First-principles data

UOIBr (Pc) was studied in r²SCAN+rVV10, where its layer thickness d (between outermost atomic centres) equals 4.39 Å, its layer strain upon isolation from the bulk equals 0.0 %, its repeat distance per layer in the bulk equals 7.66 Å and its distance of closest approach between atoms of different layers equals 3.96 Å.
trigonal CuNb₂Se₄ (P3m1, #156) was studied in r²SCAN+rVV10, where its layer thickness d (between outermost atomic centres) equals 10.16 Å, its layer strain upon isolation from the bulk equals 0.0 %, its repeat distance per layer in the bulk equals 13.30 Å and its distance of closest approach between atoms of different layers equals 3.74 Å.
Ba2PtGa (R3m) was studied in r²SCAN+rVV10, where its layer thickness d (between outermost atomic centres) equals 4.04 Å, its layer strain upon isolation from the bulk equals 1.5 %, its repeat distance per layer in the bulk equals 8.58 Å and its distance of closest approach between atoms of different layers equals 5.05 Å.
rhombohedral Sr₂RhGe (R3m, #160) was studied in r²SCAN+rVV10, where its layer thickness d (between outermost atomic centres) equals 3.85 Å, its layer strain upon isolation from the bulk equals 2.0 %, its repeat distance per layer in the bulk equals 8.20 Å and its distance of closest approach between atoms of different layers equals 4.75 Å.
Within r²SCAN+rVV10, monoclinic MnS₂ (P2₁/m, #11) is found to have a layer thickness d (between outermost atomic centres) of 2.70 Å, a layer strain upon isolation from the bulk of 0.0 %, a repeat distance per layer in the bulk of 5.77 Å and a distance of closest approach between atoms of different layers of 3.63 Å.
Within r²SCAN+rVV10, monoclinic MoO₃ (Pc, #7) is found to have a layer thickness d (between outermost atomic centres) of 6.54 Å, a repeat distance per layer in the bulk of 7.74 Å and a distance of closest approach between atoms of different layers of 2.81 Å.
orthorhombic TaIrSe₄ (Pmn2₁, #31) was studied in r²SCAN+rVV10, where its layer thickness d (between outermost atomic centres) equals 3.57 Å, its repeat distance per layer in the bulk equals 6.25 Å and its distance of closest approach between atoms of different layers equals 3.64 Å.
La4AuO4I3 (Amm2) was studied in r²SCAN+rVV10, where its layer thickness d (between outermost atomic centres) equals 6.25 Å, its repeat distance per layer in the bulk equals 8.42 Å and its distance of closest approach between atoms of different layers equals 3.80 Å.
monoclinic YbSnBr₄ (P2/m, #10) was studied in r²SCAN+rVV10, where its layer thickness d (between outermost atomic centres) equals 3.30 Å, its repeat distance per layer in the bulk equals 6.27 Å and its distance of closest approach between atoms of different layers equals 3.83 Å.
Within r²SCAN+rVV10, NbTeSe (P3m1) is found to have a layer thickness d (between outermost atomic centres) of 3.46 Å, a layer strain upon isolation from the bulk of 0.0 %, a repeat distance per layer in the bulk of 6.58 Å and a distance of closest approach between atoms of different layers of 3.75 Å.
monoclinic Ca₃MgN₂ (C2/m, #12) was studied in r²SCAN+rVV10, where its layer thickness d (between outermost atomic centres) equals 3.51 Å, its repeat distance per layer in the bulk equals 6.28 Å and its distance of closest approach between atoms of different layers equals 4.04 Å.
Within r²SCAN+rVV10, Ba2PdAl (R3m) is found to have a layer thickness d (between outermost atomic centres) of 4.24 Å, a layer strain upon isolation from the bulk of 2.2 %, a repeat distance per layer in the bulk of 8.82 Å and a distance of closest approach between atoms of different layers of 5.01 Å.